Computed values

Within PBEsol, a single Mo adatom at a type-A step edge (square microfacet) of Ti(0001) (remark: the adatom is metastable, as it's lower once it enters or rearranges the surface) is found to have a nearest-neighbour distance to Ti at the foot of the step of 2.42 Å and an absolute value of the Hirshfeld magnetic moment at the step's foot of 0.00 μB.

Within rev-vdW-DF2, a single Ti adatom on bare TiN(111), ending in Ti is found to have a d(ad–Ti), shortest, most stable site of 2.67 Å, a perpendicular height over the clean surface's highest atom, in the most favorable site of 2.04 Å, a Bader charge at the lowest-energy site of -0.06 e and an absolute Hirshfeld spin moment of the adatom at its most stable site of 1.63 μB.